Sr2H3Br in P-3m1 by PET-OMat-S (machine-learned potential) -> bulk modulus K 35 GPa
Nb6NiPt in Pm-3 by GGA-PBEsol -> bulk modulus K 210 GPa
GeSiS2Se2 in C2 by DFT-LDA -> bulk modulus K 26 GPa
Sc2HfAu in P4/mmm by MACE-MPA-0 (machine-learned potential) -> bulk modulus K 82 GPa
Sr2Co6AlGa3 in P-6m2 by GGA-PBEsol -> bulk modulus K 116 GPa
ZrAgZn2 in Fm-3m by PET-OMat-S (machine-learned potential) -> bulk modulus K 102 GPa
chalcopyrite BeGeAs2 by PET-OMAD-S (machine-learned potential) -> bulk modulus K 70 GPa
NaSr2LaS4 in P2/m by PET-OMAD-S (machine-learned potential) -> bulk modulus K 52 GPa
YZnAsO in R-3m by MACE-MPA-0 (machine-learned potential) -> bulk modulus K 88 GPa
Hf3Nb3Au2 in R32 by HSE06 hybrid DFT -> bulk modulus K 163 GPa
Ba2FeLi in R3m by PET-OMat-S (machine-learned potential) (remark: not the ground state) -> bulk modulus K 14 GPa
AgCu2Al in I4/mmm by GGA-PBEsol -> bulk modulus K 139 GPa
Mo2GeSi3 in P4/nmm by PET-OMAD-S (machine-learned potential) -> bulk modulus K 194 GPa
HfZn7 in Fm-3m by GGA-PBEsol -> bulk modulus K 93 GPa
Fe3RuCu2Al6 in I4mm by PET-OMat-S (machine-learned potential) -> bulk modulus K 152 GPa
TiCoNiAl3 in I4/mmm by GGA-PBEsol -> bulk modulus K 152 GPa